Computed values

[ωB97X-D3(BJ)] protolytic elimination of HCl from W(NH2)2Cl4 + NH3 to form W(NH2)3Cl3 in the gas phase: r_W–N (new bond in product 1) = 1.93 Å, BO_Mayer(W–N) of the new bond in product 1 = 1.35, first product's Hirshfeld charge on tungsten = 0.64 e, new H–Cl bond length in the second product = 1.28 Å, Mayer's bond order for the new hydrogen-chlorine bond in the second-listed product = 0.99